Calculated properties

An O atom (neighbours Ga at 1.83 Å (which has 5 O), Zn at 1.90 Å (4 O), Zn at 1.94 Å (4 O); 3.6 Å from the defect) at an O vacancy holding one H (charge +1; as H on metal; the missing O was bonded to 2 In and 2 Ga; nearest metals Ga at 1.9 Å, In at 2.2 Å, Ga at 2.6 Å, In at 2.8 Å and In at 3.5 Å) in amorphous InGaZnO4 generated with a cooling rate of 270 K/ps was studied in LAK on r2SCAN geometries (remark: such values missed their lab check; a learned potential made the glass), where its ¹⁷O quadrupolar coupling constant C_Q equals 4.23 MHz and its EFG tensor asymmetry equals 0.65. Within HSE06-D3//r2SCAN+rVV10, O3 adsorbed on bare bixbyite-structured In2O3(111) (molecularly adsorbed at 0.56 per nm²) (remark: at best metastable, as a reacted form is lower in r2SCAN+rVV10) is found to have an adsorbate binding energy E_b (more negative = stronger binding) of -0.96 eV. the bimolecular gas-phase insertion step SiCl2 + SiCl(CH3)3 → CH3SiCl(CH3)SiCl2CH3 was studied in ωB97X-D3(BJ), where its internuclear separation of the reacting Si–C bond in the first reactant equals 1.86 Å, its MBO of the reacting Si–C bond in reactant 1 equals 1.15 and its Hirshfeld charge q_Si in reactant 1 equals 0.39 e. The reaction N-H* + SiH3(NSi2H6) → N-SiH3* + disilazane on non-crystalline Si3N4 with 4.3 surface NH2 and 4.3 surface NH per square nanometer (10 Pa gas pressure, 1.16 nm² cell) was studied in transition-state theory on optB88-vdW//r2SCAN+rVV10 (remark: r2SCAN+rVV10 missed its lab check on sticking probabilities; its edge-sharing tetrahedra may be unusually reactive; one patch of a glass that a learned potential made; the slab has a lower form; with estimated vibrations), where its common logarithm of the forward reaction rate coefficient (per second, from the adsorbed state) at 250 °C equals 2.9. Within TASK, HfNi2Si2 [I4/mmm] (remark: not checked against measurements) is found to have a specific Sharvin conductance, (001) plane of 0.914 ×10¹⁵ S/m², a specific Sharvin conductance, (100) plane of 0.682 ×10¹⁵ S/m², a specific Sharvin conductance, (110) plane of 0.650 ×10¹⁵ S/m², a specific Sharvin conductance, (101) plane of 0.732 ×10¹⁵ S/m², a specific Sharvin conductance, (111) plane of 0.664 ×10¹⁵ S/m² and an orientation-averaged ballistic conductance per unit area of 0.765 ×10¹⁵ S/m². a lone ruthenium adatom on a pseudomorphic Ta monolayer film on Mo(110) was studied in r2SCAN+rVV10 (remark: this method missed its lab check on metal adatoms; the added element's arrangement is assumed), where its E_ads (vs. isolated atom, negative = bound) equals -6.565 eV. Si–O bond cleavage in Si(OH)F2-OSiH3 (a cluster model of SiO2) by aqueous F⁻ in the presence of NH4⁺ (associative mechanism, 3 additional explicit waters, preformed etchant complex at 1 mol/L) was studied in LC-ωPBE-D3(BJ)/SMD//B3LYP-D4 (remark: this method missed its lab check; the vibrations don't confirm a saddle), where its free energy of the Si–O bond-breaking transition state TS4 relative to the isolated reactants at 25 °C equals 37.8 kJ mol⁻¹. one Ta atom on free-standing monolayer 1H-WSe2 with one W vacancy (where it lands from above, in a periodic sheet of 80 atoms) was studied in HSE06+rVV10 on r2SCAN+rVV10 geometries (remark: the spin state depends on the k-mesh), where its HOMO energy relative to the vacuum level on the atom's side equals -5.55 eV and its bottom empty electronic level, measured from the vacuum level on the side where the atom sits equals -5.27 eV. Within transition-state theory on rev-vdW-DF2//r2SCAN+rVV10, the reaction [I]* + HfCp(NMe2)3 → NMe2* + [I]Hf(C5H5)(NMe2)2 (HfCp(NMe2)3 = (cyclopentadienyl)tris(dimethylamido)hafnium) at a full inhibitor layer of iodoethane (bound by EtI → C2H4* + I* + ½ H2; 2.5 per nm²) on bare Ru(0001) (1.57 nm² cell, gas at 10 Pa) (remark: not checked against measurements; from a constrained structure, not a true saddle; the final products' energy is unknown; with estimated vibrations) is found to have a log₁₀ of the net reaction rate per surface site (s⁻¹) at 150 °C, side reactions ignored of -26.7, a log₁₀ of the net reaction rate per surface site (s⁻¹) at 250 °C, side reactions ignored of -22.9 and a log₁₀ of the net reaction rate per surface site (s⁻¹) at 350 °C, side reactions ignored of -20.3. the reaction AlH(CH3)2Cl* + Rh(CO)2* → Al(CH3)2Cl* + RhH(CO)2* on Al/Rh-terminated RhAl(110) was studied in harmonic transition-state theory on r2SCAN+rVV10//rev-vdW-DF2 (remark: the same calculation in rev-vdW-DF2 missed its lab check on barriers; a bond is so stretched that an adsorbate may be little more than its pieces; the saddle has no imaginary mode on a rigid slab; the barrier may be far too high, as the path may not begin at the reactant's lowest pose), where its log₁₀(k_1/s⁻¹), forward step, per site with θ = 1 for each adsorbed reactant, T = 200 °C equals 1.3, its log₁₀(k_1/s⁻¹), forward step, per site with θ = 1 for each adsorbed reactant, T = 300 °C equals 3.3 and its log₁₀(k_1/s⁻¹), forward step, per site with θ = 1 for each adsorbed reactant, T = 400 °C equals 4.7. HN(CH3)2* → CH3NHCH2* + H* on Ir(111) was studied in harmonic transition-state theory on RPBE//rev-vdW-DF2, where its log10 of the rate constant of the forward reaction in s⁻¹ at 200 °C equals 4.2, its log10 of the rate constant of the forward reaction in s⁻¹ at 300 °C equals 5.7, its log10 of the rate constant of the forward reaction in s⁻¹ at 400 °C equals 6.7, its base-10 logarithm of the per-site reverse rate constant in s⁻¹ at 300 °C and unit coverages equals 4.1 and its log10 of the reactive sticking probability at 300 °C equals -7.8. An N atom (bonded to 2 C and Si, and to Ta of the surface) of intact adsorbed SiMe3(NMe2) on TaN(100) (cubic, clean, distorted) (adsorbed at an areal density of 0.65/nm²) was studied in RPBE ΔSCF on r2SCAN+rVV10 geometries (remark: not checked against measurements; the thin slab distorts; the surface is metastable, as it has a lower form; the slab is probably too thin, so it may be 0.4 eV off; at best metastable, as a reacted form is lower; the hole is probably overscreened in this small cell), where its N 1s core-level shift vs. N bound to 2 C and Si in gas-phase DMATMS after adding the work function of the adsorbate-free surface equals 0.18 eV. the gas-phase dissociative ionization e⁻ + i-C4H10 → iBu + H⁺ + 2 e⁻ (parent molecule: isobutane) was studied in B2GP-PLYP-D3(BJ)//ωB97X-D3(BJ) (remark: this method's mean absolute error is over its lab check's limit), where its minimum energy thermochemically required for the reaction at 0 K equals 17.80 eV. the gas-phase dissociative ionization e⁻ + SiCl4(NHMe2) → SiCl3(NHMe2) + Cl⁺ + 2 e⁻ was studied in PBE0-D3(BJ)//ωB97X-D3(BJ) (remark: not checked against measurements), where its minimum energy thermochemically required for the reaction at 0 K equals 17.06 eV. Within RPA@PBEsol//r2SCAN+rVV10, SiCl4(ads) on clean Al(111) (molecularly adsorbed at 0.91 per nm²) (remark: not checked against measurements; at best metastable, as a reacted form is lower in r2SCAN+rVV10) is found to have an adsorbate binding energy E_b (more negative = stronger binding) of -0.26 eV. Within transition-state theory with Eckart tunneling on PBE0-D3(BJ)//ωB97X-D3(BJ) (ωB97X-V for some structures), the gas-phase reaction Ru(C6H6) + C6H5OH → RuH(OC6H5)(C6H6) (second reactant: a molecular model of a phenolic hydroxyl; surface modeled: an oxidised carbon mask, or a resist) (remark: not checked against measurements; another of the model's groups binds in the highest saddle, which may lie too low; needs a change of spin, so may be far slower; overstated, as the saddle lies below the reactants) is found to have a common logarithm of the limiting high-pressure second-order rate constant in cm³/(molecule·s) at 100 °C via the singlet pathway of -9.6, a common logarithm of the limiting high-pressure second-order rate constant in cm³/(molecule·s) at 200 °C via the singlet pathway of -10.3, a common logarithm of the limiting high-pressure second-order rate constant in cm³/(molecule·s) at 300 °C via the singlet pathway of -11.2 and a common logarithm of the limiting high-pressure second-order rate constant in cm³/(molecule·s) at 400 °C via the singlet pathway of -11.8. Within r²SCAN, an O atom (bonded to 2 In and 1 Ga; 2.73 Å from the defect) at interstitial H (charge +1; as a hydroxyl; nearest metals In at 2.7 Å, In at 2.7 Å, Ga at 2.8 Å, In at 2.8 Å and In at 2.9 Å) in amorphous In-Ga mixed oxide with a molar In-to-Ga ratio of 1:1 (remark: such values missed their lab check; a learned potential made the glass; includes a lasting rearrangement of the glass) is found to have a ¹⁷O quadrupolar coupling constant C_Q of 5.11 MHz and an EFG tensor asymmetry of 0.49. The reaction MoCl5 → MoCl4* + Cl* at a full inhibitor layer of bis(dimethylamino)dimethylsilane (bound by SiMe2(NMe2)2 → SiC4H12N* + C2H6N*; 1.3 per nm²), less one molecule per cell, on clean (110) facet of W (10 Pa gas pressure, 1.48 nm² cell) was studied in transition-state theory on optB88-vdW//r2SCAN+rVV10 (remark: not checked against measurements; the product can fall back, so it assumes a further step that takes 1 s; with estimated vibrations), where its log₁₀ of the net reaction rate per surface site (s⁻¹) at 250 °C, side reactions ignored equals -0.6, its log₁₀ of the net reaction rate per surface site (s⁻¹) at 400 °C, side reactions ignored equals -0.3 and its log₁₀ of the net reaction rate per surface site (s⁻¹) at 550 °C, side reactions ignored equals 0.0. Ta(CH3)2Cl2* → Ta(CH3)2Cl* + Cl* on the Al-terminated Al3Ta(110) surface was studied in RPBE//rev-vdW-DF2, where its intrinsic activation energy of the surface step, from the adsorbed reactant equals 0.45 eV. (0001)-oriented wurtzite Al0.75Sc0.25N between short-circuited nitrogen-terminated TaN(111) electrodes (rock-salt TaN strained to fit a film 8 cation layers thick, ordered alloy with the less common cation in zigzag chains, sharp interfaces, single domain, polarized away from the interface in question) was studied in r2SCAN+rVV10 (remark: not checked against measurements; an electrode reconstructed), where its d(outermost film cations–first electrode plane) equals 2.85 Å, its buckling of the first electrode layer equals 0.14 Å, its total Bader charge in the interface-side half of the electrode slab equals 2.67 e/nm², its mean QTAIM charge of the outermost N atoms in the film equals -2.09 e and its furthest extent of the film's nitrogen beyond its last cation layer towards the electrode equals 0.66 Å. A Zn atom (neighbours O at 1.96, 1.99, 2.01 and 2.38 Å; H at 1.66 Å; nearest metal Ga at 2.94 Å; 1.66 Å from the defect) at an O vacancy holding one H (charge -1; as H on metal; the missing O was bonded to 2 In and 2 Zn; nearest metals Zn at 2.0 Å, In at 2.3 Å, In at 2.4 Å, Ga at 2.5 Å and Zn at 2.6 Å) in non-crystalline In–Ga–Zn oxide with [In]:[Ga]:[Zn] = 3:1:1 was studied in r²SCAN (remark: such values missed their lab check; a learned potential made the glass; it may ionize in a larger cell; metals trap two of the electrons, and in HSE06 such forms are almost never as stable as charge +1), where its zinc-67 quadrupolar coupling C_Q equals 20.2 MHz and its EFG tensor asymmetry equals 0.22. A Ru atom (bonded to 6 C, and to 2 Si and 2 Ti of the surface) of intact adsorbed RuCp2 on pristine (001) facet of C54-type TiSi2 (adsorbed at an areal density of 0.64/nm²) was studied in RPBE ΔSCF on r2SCAN+rVV10 geometries (remark: its lab check passed, but had no case like this; the thin slab distorts; the surface is metastable, as it has a lower form; partly dissociated, with a bond stretched by over 18%; its calibration, in a metal, may not carry over; less sure for a transition metal in a compound), where its Ru 3d5/2 binding energy (referenced to the Fermi level, calibrated to one measured line) equals 280.08 eV. Within HSE06 on r2SCAN+rVV10 geometries, Ga-substituted wurtzite AlN (16.7% cation-site substitution) (no applied stress, one quasirandom Al40Ga8N48 supercell, single-domain homogeneous reversal by way of the h-BN-type structure) is found to have a calculated band gap (at the transition state) of 4.32 eV. The reaction O-[C3H9Si]* + Hf(NMe2)4 → O-Hf(NMe2)3* + [C3H9Si]NMe2 (Hf(NMe2)4 = tetrakis(dimethylamido)hafnium) at a full inhibitor layer of (dimethylamino)trimethylsilane (bound by SiMe3(NMe2) + H* → SiC3H9* + C2H7N; 2.5 per nm²) on disordered RuO2 layer on Ru(0001), with 3.8 OH per nm² (a model of ruthenium's native oxide) (1.57 nm² cell, gas at 10 Pa) was studied in transition-state theory on rev-vdW-DF2//r2SCAN+rVV10 (remark: not checked against measurements; a structure isn't fully relaxed; an upper limit; from a constrained structure, not a true saddle; its electronic state is in doubt; one patch of a glass that a learned potential made; the true top may be higher; with estimated vibrations), where its common logarithm of the forward reaction rate coefficient (per second, from the adsorbed state) at 250 °C equals -14.4. polar orthorhombic (Pca21) ZrO2 with Cr on 12.5% of the cation sites and compensating vacancies on 3.12% of the O sites (stress-free, one quasi-random Zr28Cr4O62 cell, uniform polarization reversal with the polar and spacer layers swapping roles) was studied in GGA-PBEsol (remark: the same calculation in r2SCAN+rVV10 missed its lab check; real films switch at far lower fields), where its homogeneous-switching coercive field from the path's steepest slope, forward equals 13.5 MV/cm and its E_c (intrinsic, max. path slope, backward) equals 9.0 MV/cm. Within ωB97X-D3(BJ), gaseous AlMe2Et⁻ (doublet, anion of: ethyldimethylaluminium) (remark: the ion is at best metastable) is found to have a vibrational zero-point energy of 3.646 eV. Within harmonic transition-state theory on optB88-vdW//rev-vdW-DF2, the reaction Rh(acac)3* + H* → Rh(acac)2* + Hacac* on Rh(111) (Hacac: acetylacetone (enol), acac: acetylacetonate) (remark: the same calculation in rev-vdW-DF2 missed its lab check on barriers; only an estimate, as no saddle converged) is found to have a log₁₀(k_1/s⁻¹), forward step, per site with θ = 1 for each adsorbed reactant, T = 200 °C of -2.3, a log₁₀(k_1/s⁻¹), forward step, per site with θ = 1 for each adsorbed reactant, T = 300 °C of 0.6, a log₁₀(k_1/s⁻¹), forward step, per site with θ = 1 for each adsorbed reactant, T = 400 °C of 2.6 and a base-10 logarithm of the per-site reverse rate constant in s⁻¹ at 300 °C and unit coverages of -6.8. Al-doped, O-deficient anatase TiO2 (2 Al_Ti + 1 V_O in 8 f.u.) (lowest arrangement found, (101) film at -2% biaxial strain, space group P-1, the ideal anatase cell's axes) was studied in GGA-PBEsol (remark: the same calculation in r2SCAN+rVV10 missed its lab check; the anatase cell is partly reconstructed; functionals give different space groups; for one orientation of the dopants; r2SCAN+rVV10 missed a lab check of how strain shifts anatase's soft mode), where its ω_soft (E ∥ a) equals 564 cm-1, its frequency of the soft mode polarized along b equals 76 cm-1, its frequency of the soft mode polarized along c equals 76 cm-1, its fractional soft-mode contribution to ε_ion along a equals 0.22, its relative contribution of the soft mode to the lattice dielectric constant along b equals 0.20 and its relative contribution of the soft mode to the lattice dielectric constant along c equals 0.15. Within RPBE on r2SCAN+rVV10 geometries, one Na atom on free-standing pristine monolayer 1H-MoS2, at 2% biaxial tension (remark: not checked against measurements) is found to have a barrier to cross the sheet from its landing position of 6.93 eV. the reaction AlH(N(CH3)2)* → Al(N(CH3)2)* + H* on Al-terminated RuAl(100) was studied in r2SCAN+rVV10//rev-vdW-DF2 (remark: the same calculation in rev-vdW-DF2 missed its lab check), where its intrinsic activation energy of the surface step, from the adsorbed reactant equals 1.20 eV. the reactant complex of the gas-phase reaction MoOF4 + Si(NH2)4 → MoO(NHSi(NH2)3)F3 + HF (singlet; second reactant: a molecular model of an amino group; surface modeled: silicon nitride) was studied in ωB97X-D3(BJ), where its interatomic distance R(Mo-F) for the bond cleaved during the reaction equals 1.85 Å, its Mayer bond index of the Mo-F bond that the reaction cleaves equals 0.90, its interatomic distance R(H-N) for the bond cleaved during the reaction equals 1.02 Å, its Mayer bond index of the H-N bond that the reaction cleaves equals 0.92, its d(Mo–N) for the bond formed by the reaction equals 2.40 Å and its Mayer bond order of the new Mo–N bond made by the reaction equals 0.42. Within ωB97M(2)//PBE0-D3(BJ), the gas-phase reaction SiH3(OtBu) → SiH2 + tBuOH (remark: not checked against measurements) is found to have a ΔrH(298 K) of 311.1 kJ mol⁻¹.